DFT results

Formula; Symmetry; Case; Functional; Remark; Result; measured
ZnNi2Co; P4/mmm; -; DFT-PBEsol; -; "elastic constant C12 83.44 GPa; elastic constant C13 165.7 GPa; elastic constant C33 264.9 GPa; elastic constant C44 129.8 GPa; largest spin moment on one atom 1.682 μB; Poisson's ratio (Hill average) 0.298"; -
titanium(III) nitride; P-6m2; -; DFT-PBEsol; -; "elastic constant C12 162.0 GPa; elastic constant C13 90.85 GPa; elastic constant C33 757.7 GPa; elastic constant C44 116.2 GPa; largest spin moment on one atom 0.343 μB; Poisson's ratio (Hill average) 0.245"; TiN (Fm-3m): Poisson's ratio 0.19 (polycrystal, 298 K)
TiFeCoGe; F-43m; on the lattice of CrFeCoGe; DFT-PBEsol; -; "elastic constant C12 245.4 GPa; elastic constant C44 143.4 GPa; largest spin moment on one atom 0.594 μB; Poisson's ratio (Hill average) 0.346; longitudinal speed of sound in a polycrystal 6.849 km/s; transverse speed of sound in a polycrystal 3.322 km/s"; -
Cu3Cr; Pm-3m; cell parameters taken from CrIr3; DFT (r2SCAN); -; "elastic constant C12 66.54 GPa; elastic constant C44 53.92 GPa; largest spin moment on one atom 3.836 μB; Poisson's ratio (Hill average) 0.300; longitudinal speed of sound in a polycrystal 4.247 km/s; transverse speed of sound in a polycrystal 2.272 km/s"; -
Cr3Ge; Fm-3m; -; DFT-PBEsol; doubtful; "elastic constant C12 135.9 GPa; elastic constant C44 97.33 GPa; largest spin moment on one atom 1.321 μB; Poisson's ratio (Hill average) 0.317; longitudinal speed of sound in a polycrystal 5.628 km/s; transverse speed of sound in a polycrystal 2.914 km/s"; -
CoRhMnGe; F-43m; -; DFT (r2SCAN); -; "elastic constant C12 162.0 GPa; elastic constant C44 108.7 GPa; largest spin moment on one atom 3.610 μB; orbital moment of the most magnetic element 0.017 μB; Poisson's ratio (Hill average) 0.320; longitudinal speed of sound in a polycrystal 5.690 km/s"; -
AlCu2Ti; P4/mmm; -; DFT-PBEsol; doubtful; elastic constant C12 105.9 GPa; -
PbCo2Fe; Fm-3m; -; DFT (r2SCAN); -; "elastic constant C12 131.9 GPa; elastic constant C44 72.51 GPa; largest spin moment on one atom 3.201 μB; Poisson's ratio (Hill average) 0.338; longitudinal speed of sound in a polycrystal 4.590 km/s; transverse speed of sound in a polycrystal 2.274 km/s"; -